DFT results

Q: What does r2SCAN with HSE06 band edges give for In on Sn's site in half-Heusler HfNiSn [F-43m] (in the growth that favours it most)?
A: The formation energy with Fermi level at valence band top (charge 0) is 0.43 eV and the formation energy with Fermi level at valence band top (charge -1) is 0.46 eV.

Task: estimate the r2SCAN with HSE06 band edges result for a Cu vacancy in copper thiophosphate [Pmn2₁, #31] (site 2a at 0 0.15 0, in the growth that favours it most).
Answer: formation energy with Fermi level at valence band top (charge 0) 0.35 eV and formation energy with Fermi level at valence band top (charge -1) 0.46 eV

Task: estimate the r2SCAN with HSE06 band edges result for an O vacancy in kieserite (MgSO₄·H₂O) (site 4e at 0 0.88 0.25, in the growth that favours it most) (remark: further charges may be stable).
Answer: formation energy with Fermi level at valence band top (charge +2) -2.52 eV and formation energy with Fermi level at valence band top (charge 0) 2.13 eV

Task: estimate the r2SCAN with HSE06 band edges result for an Al-on-Zr substitution in SrZr(PO₄)₂ [P1̄, #2] (in the growth that favours it most) (remark: further charges may be stable).
Answer: formation energy with Fermi level at valence band top (charge 0) 1.57 eV and formation energy with Fermi level at valence band top (charge -1) 3.44 eV

Task: estimate the r2SCAN with HSE06 band edges result for Sc on the Cu site in BaCuScS₃ [Cmcm, #63] (in the growth that favours it most) (remark: further charges may be stable).
Answer: formation energy with Fermi level at valence band top (charge +2) -0.54 eV, formation energy with Fermi level at valence band top (charge +1) 1.10 eV and formation energy with Fermi level at valence band top (charge 0) 2.84 eV

Task: estimate the r2SCAN with HSE06 band edges result for a Mg-on-Bi substitution in KBi₄F₁₃ [I4̄, #82] (in the growth that favours it most) (remark: further charges may be stable).
Answer: formation energy with Fermi level at valence band top (charge 0) 1.34 eV and formation energy with Fermi level at valence band top (charge -1) 2.91 eV

Task: estimate the r2SCAN with HSE06 band edges result for an O-on-N substitution in Zn₂TaN₃ [Cmc2₁, #36] (site 8b at 0.16 0.17 0.38, in equilibrium with the phases into which the crystal would decompose).
Answer: formation energy with Fermi level at valence band top (charge +1) -1.65 eV and formation energy with Fermi level at valence band top (charge -1) 4.89 eV

Task: estimate the r2SCAN+rVV10 with HSE06 band edges result for a Se vacancy in Hg₂P₂Se₆ [C2/c, #15] (site 8f at 0.21 0.11 0.16, in the growth that favours it most).
Answer: formation energy with Fermi level at valence band top (charge 0) 0.36 eV, formation energy with Fermi level at valence band top (charge -1) 2.22 eV and formation energy with Fermi level at valence band top (charge -2) 3.85 eV